PBEsol+DMFT gives AuCuO2 [No. 194] a largest persistent d-electron local moment in the paramagnet of 0.676 Bohr magnetons and a highest instantaneous on-site magnetic moment of the d electrons of 0.972 Bohr magnetons.
PBEsol+DMFT gives Co16Ir4AlTi3 [No. 215] a largest persistent d-electron local moment in the paramagnet of 0.688 Bohr magnetons, a highest instantaneous on-site magnetic moment of the d electrons of 1.603 Bohr magnetons and a quasi-particle mass in units of the bare band mass of 1.909.
PBEsol+DMFT predicts that a neutral O vacancy (site 3 of 3) in Ba2LaTi2O7 [I4/mmm] (24-atom cell) has a largest persistent d-electron local moment in the paramagnet of 0.445 Bohr magnetons and a highest instantaneous on-site magnetic moment of the d electrons of 1.385 Bohr magnetons.
PBEsol+DMFT predicts that GaZn2Ir4Ti [No. 123] has a largest persistent d-electron local moment in the paramagnet of 0.044 Bohr magnetons and a highest instantaneous on-site magnetic moment of the d electrons of 1.524 Bohr magnetons.
PBEsol+DMFT predicts that NiMgO2 [No. 47] has a largest persistent d-electron local moment in the paramagnet of 1.877 Bohr magnetons and a highest instantaneous on-site magnetic moment of the d electrons of 1.907 Bohr magnetons.
PBEsol+DMFT predicts that the (11-20) surface of Rh3Co4 [R-3m] (5.2 Å film) has a largest persistent d-electron local moment in the paramagnet of 1.470 Bohr magnetons, a highest instantaneous on-site magnetic moment of the d electrons of 1.877 Bohr magnetons and a quasi-particle mass in units of the bare band mass of 2.897.
PBEsol+DMFT predicts that ordered Hf0.5Ti0.5N [No. 166] has a largest persistent d-electron local moment in the paramagnet of 0.117 Bohr magnetons, a highest instantaneous on-site magnetic moment of the d electrons of 1.447 Bohr magnetons and a quasi-particle mass in units of the bare band mass of 1.171.
PBEsol+DMFT predicts that neutral antisite iodine on the magnesium sublattice (I_Mg) in VMg2I6 [No. 162] (calculated in a cell of 27 atoms) has a largest persistent d-electron local moment in the paramagnet of 3.072 Bohr magnetons and a highest instantaneous on-site magnetic moment of the d electrons of 3.180 Bohr magnetons.
PBEsol+DMFT gives a ruthenium atom occupying a silicon lattice site (RuSi) in chalcopyrite cadmium silicon arsenide [No. 122] (1-in-8 replacement) a largest persistent d-electron local moment in the paramagnet of 0.047 Bohr magnetons and a highest instantaneous on-site magnetic moment of the d electrons of 1.408 Bohr magnetons.
PBEsol+DMFT predicts that the (001) surface of Pd2B [Pnnm] (4.7 Å film) has a largest persistent d-electron local moment in the paramagnet of 0.000 Bohr magnetons, a highest instantaneous on-site magnetic moment of the d electrons of 0.839 Bohr magnetons and a quasi-particle mass in units of the bare band mass of 1.023.
PBEsol+DMFT predicts that MnCo2Ge [Fm-3m] has a largest persistent d-electron local moment in the paramagnet of 3.402 Bohr magnetons and a highest instantaneous on-site magnetic moment of the d electrons of 3.581 Bohr magnetons.
PBEsol+DMFT gives Sr substituting for Ba in Ba2TiRuO6 [I4/mmm] (1 in 6) a largest persistent d-electron local moment in the paramagnet of 1.585 Bohr magnetons and a highest instantaneous on-site magnetic moment of the d electrons of 2.009 Bohr magnetons.